Q: What does RPBE//rev-vdW-DF2 give for the surface step cyclo[CH(SiI3)CHCHCHCH]* → (Cp)* + SiI3* on the Si-terminated C54-TiSi2(111) surface (remark: a lower path, on which other bonds change too, may exist)?
A: The apparent activation energy relative to the gas-phase reactant is 1.34 eV.

Q: What does optB88-vdW//rev-vdW-DF2 give for the dissociation of adsorbed Al(CH3)2Br into adsorbed Al(CH3)2 and Br on Mo(110) (remark: the same calculation in rev-vdW-DF2 missed its lab check; an earlier saddle may be higher; a reactant or product has no intact minimum)?
A: The apparent activation energy relative to the gas-phase reactant is -2.37 eV.

Task: estimate the optB88-vdW//rev-vdW-DF2 result for the reaction Al(CH2CHCH2)(C2H5)2* → Al(CH2CHCH2)(C2H5)* + C2H5* on Al/Co-terminated CoAl(110) (remark: the same calculation in rev-vdW-DF2 missed its lab check; close to its periodic image, so may depend on the cell's size; the barrier may be far too high, as the path may not begin at the reactant's lowest pose; the path may not begin at the reactant's pose).
Answer: apparent activation energy relative to the gas-phase reactant -2.29 eV

Q: What does RPBE//rev-vdW-DF2 give for the dissociation of adsorbed RhCl(PF3)2 into adsorbed Rh(PF3)2 and Cl on Cl-precovered Rh(111) (6.4 Cl atoms per nm²) (1.57 nm² cell) (remark: any barrier to entering the layer is left out)?
A: The apparent activation energy relative to the gas-phase reactant is 0.58 eV.

Task: estimate the RPBE//rev-vdW-DF2 result for the elementary step Al(CH3CH(CH2)CH3)2(Me-amd)* → Al(CH3CH(CH2)CH3)2* + Me-amd* on the mixed Al/Rh termination of RhAl(110) (Me-amd: N,N'-dimethylacetamidinate) (remark: the top lies below the separated reactants or products).
Answer: apparent activation energy relative to the gas-phase reactant 0.62 eV

Task: estimate the RPBE//rev-vdW-DF2 result for the reaction Al(C2H5)2(Cp)* → Al(C2H5)(Cp)* + C2H5* on Al-terminated θ-CuAl2(001).
Answer: apparent activation energy relative to the gas-phase reactant 0.67 eV

Q: What does rev-vdW-DF2 give for AlH2(CH3)(ads) → AlH(CH3)(ads) + H(ads) on IrAl(110) with mixed Al/Ir termination (remark: this method missed its lab check)?
A: The apparent activation energy relative to the gas-phase reactant is -3.69 eV.

Task: estimate the r2SCAN+rVV10//rev-vdW-DF2 result for the reaction Ru(tmm)(CO)3* → Ru(CO)3* + tmm* on Ru(0001) precovered with 10.1 H per nm² (1.59 nm² cell, tmm: trimethylenemethane) (remark: the same calculation in rev-vdW-DF2 missed its lab check on clean surfaces' barriers; the search may have missed a lower arrangement of the layer; DFT didn't follow the whole path).
Answer: apparent activation energy relative to the gas-phase reactant -2.81 eV

Q: What does rev-vdW-DF2 give for the elementary step Zn(C2H5)2* → Zn(C2H5)* + C2H5* on Ir(111) at an F precoverage of 11.6 nm⁻² (1.03 nm² cell) (remark: this method missed its lab check on clean surfaces' barriers; a reactant or product has no intact minimum; further bonds break past the saddle)?
A: The apparent activation energy relative to the gas-phase reactant is -2.74 eV.

Task: estimate the rev-vdW-DF2 result for acac loss from adsorbed SiCl3OC(CH3)(CHC(CH3)(O)), giving acac* + SiCl3*, on Co/Si-terminated CoSi(100) (acac: acetylacetonate) (remark: this method missed its lab check; only an estimate, as no saddle converged).
Answer: apparent activation energy relative to the gas-phase reactant -1.51 eV

Q: What does r2SCAN+rVV10//rev-vdW-DF2 give for the reaction RhCl3* → RhCl2* + Cl* on Si-terminated MnP-type RhSi(011) (axes b < a < c) precovered with 3.8 N(CH3)2 per nm² (1.58 nm² cell) (remark: the same calculation in rev-vdW-DF2 missed its lab check on clean surfaces' barriers; the layer rearranges into a higher form than its reference, and a lower one may exist)?
A: The apparent activation energy relative to the gas-phase reactant is -4.36 eV and the change in transition-state energy from the clean surface, with both energies relative to the gas is 0.14 eV.

Q: What does rev-vdW-DF2 give for SiFI3(ads) → SiFI2(ads) + I(ads) on Si-terminated tetragonal MoSi2(112) (remark: this method missed its lab check)?
A: The apparent activation energy relative to the gas-phase reactant is -1.83 eV.